Simulation summary

According to PET-OMat-S (machine-learned potential), AgCuAl2 (space group P-6m2) has a lowest optical phonon at the zone centre (negative if imaginary) of 67.61 cm⁻¹. At the PET-OMat-S (machine-learned potential) level, Ba2LaSbO6 (space group R-3) (+2% biaxial strain in the (0001) plane) shows a lowest optical phonon at the zone centre (negative if imaginary) of 64.91 cm⁻¹. According to DFT-LDA, Ga2InSb3 (space group #44) has a lowest optical phonon at the zone centre (negative if imaginary) of 44.84 cm⁻¹. At the GFN1-xTB (tight binding) level, HfGeSi4N8 (space group Pm) shows a lowest optical phonon at the zone centre (negative if imaginary) of 53.37 cm⁻¹. At the r2SCAN meta-GGA level, tungsten(IV) oxide (WO2) (space group #136) (with the lattice vectors of PbO2) shows a lowest optical phonon at the zone centre (negative if imaginary) of -390.9 cm⁻¹. At the PET-OMat-S (machine-learned potential) level, Y2Sc5AlN8 (space group C222) shows a lowest optical phonon at the zone centre (negative if imaginary) of -75.66 cm⁻¹. At the MACE-MPA-0 (machine-learned potential) level, BaSrZr2O6 (space group I-42m) shows a lowest optical phonon at the zone centre (negative if imaginary) of -61.30 cm⁻¹. At the DFT (PBEsol) level, LaCu2 (space group P6/mmm) shows a lowest optical phonon at the zone centre (negative if imaginary) of 120.6 cm⁻¹. At the PET-OMat-S (machine-learned potential) level, AlTiO3 (space group #161) shows a lowest optical phonon at the zone centre (negative if imaginary) of 204.3 cm⁻¹. According to DFT (PBE), Na2F (space group P-3m1) has a lowest optical phonon at the zone centre (negative if imaginary) of 104.8 cm⁻¹. At the CHGNet 0.3.0 (machine-learned potential) level, a 2D form of Ge2SSe (uniaxial strain ε_xx = +4%, x ∥ shortest lattice vector) (remark: doubtful: it relaxed to a cell whose proportions differ from the given one's by over 8%) shows a lowest optical phonon at the zone centre (negative if imaginary) of 18.66 cm⁻¹. At the r2SCAN meta-GGA level, Cd4Se3Te (space group #156) (uniaxial strain ε = -1.5% along [0001]) shows a lowest optical phonon at the zone centre (negative if imaginary) of 24.28 cm⁻¹.